Simulation summary

Formula & Space group & Case & Functional & Remark & Lowest principal value of the elastic dipole (positive if it expands the crystal) (charge 0) [eV] & Middle principal value of the elastic dipole (positive if it expands the crystal) (charge 0) [eV] & Highest principal value of the elastic dipole (positive if it expands the crystal) (charge 0) [eV] \\
\hline
wurtzite GaN & P6_3mc & substitutional rhodium impurity at the gallium site (Rh_{Ga}), ground-state configuration in each charge state & HSE06 & not checked against measurements & 0.0 & 7.4 & 7.4 \\